Simulation summary

We ran SevenNet-l3i5 (machine-learned potential) on a neutral Ge-site vacancy (VGe) (next to 4 Si) in Ge₃Si₂C (I4̄m2, tetragonal) (54-atom cell, from the pure elements) (remark: doubtful: it relaxed to a cell whose proportions differ from the given one's by over 8%) and found that its formation energy is 0.35 eV.
We ran r2SCAN+D3(BJ) on a neutral native Ga interstitial (Gaᵢ) in Ga₈Te₄SeS₃ (Pm, monoclinic) (32-atom cell, from the pure elements) (remark: doubtful) and found that its formation energy is 1.65 eV.
When neutral antisite Si on the Mg sublattice (SiMg) in Cu₂MgSiS₂Se₂ (C2, monoclinic) (32-atom cell, from the pure elements) is calculated with PET-OMat-S (machine-learned potential), the formation energy is 3.57 eV.
We ran HSE on a neutral Ge-site vacancy (VGe) in Ba₄GeP (P4/mmm, tetragonal) (24-atom cell, from the pure elements) (remark: doubtful: it includes the strain energy of another functional's geometry) and found that its formation energy is 2.36 eV.
We ran GGA-PBEsol on a neutral Pt-site vacancy (VPt) in Pt₂Co₅Rh (I4/mmm, tetragonal) (32-atom cell, from the pure elements) and found that its formation energy is 2.56 eV.
When a neutral Ni vacancy (site 1 of 4) in Ca3LaNi8 (R3m) (36-atom cell, from the pure elements) is calculated with GGA-PBEsol, the formation energy is 1.47 eV.
When neutral antisite Sc on the Se sublattice (ScSe) (next to 4 Sc and 2 Y) in ScYSe₂ (P4/mmm, tetragonal) (32-atom cell, from the pure elements) is calculated with GGA-PBEsol (remark: doubtful), the formation energy is 4.92 eV.
We ran r2SCAN+D3(BJ) on a neutral Cl-site vacancy (VCl) (site 2 of 2) in LaHCl₂ (R3m, rhombohedral) (28-atom cell, from the pure elements) (remark: doubtful: it includes the strain energy of another functional's geometry) and found that its formation energy is 4.61 eV.
When neutral antisite Sr on the Ba sublattice (SrBa) (site 2 of 2) in ordered Ba₀.₈Sr₀.₂Te (R3̄m, rhombohedral) (30-atom cell, from the pure elements) is calculated with r²SCAN, the formation energy is 0.23 eV.
We ran MS-PBEl on a neutral Ba-site vacancy (VBa) in Bi₃Ag₄Ba₂Sb (P4̄m2, tetragonal) (30-atom cell, from the pure elements) (remark: doubtful: it includes the strain energy of another functional's geometry) and found that its formation energy is 3.69 eV.
We ran PET-OMat-S (machine-learned potential) on neutral antisite Sc on the Co sublattice (ScCo) in PdCo₂Sc₃ (P4/mmm, tetragonal) (24-atom cell, from the pure elements) and found that its formation energy is 2.13 eV.
When a neutral Pt-site vacancy (VPt) (site 2 of 3) in AlGa₃Pt₄Ca₂ (P4̄m2, tetragonal) (30-atom cell, from the pure elements) is calculated with rev-vdW-DF2 (remark: doubtful: it includes the strain energy of another functional's geometry), the formation energy is 1.76 eV.
When a neutral native Al interstitial (Alᵢ) in Al₄Ga₃As₆Sb (Imm2, orthorhombic) (28-atom cell, from the pure elements) is calculated with GGA-PBEsol, the formation energy is 2.38 eV.
We ran GGA-PBEsol on a neutral Co vacancy (site 1 of 5) in LaZrCo10 (Pmmm) (24-atom cell, from the pure elements) and found that its formation energy is 1.56 eV.
When a neutral Pd-site vacancy (VPd) in PdMoTi₂ (Fm3̄m, cubic) (32-atom cell, from the pure elements) is calculated with r2SCAN+SOC, the formation energy is 3.58 eV.
We ran r²SCAN on a neutral Cl interstitial in LaSeCl (Pnma) (24-atom cell, from the pure elements) and found that its formation energy is 2.01 eV.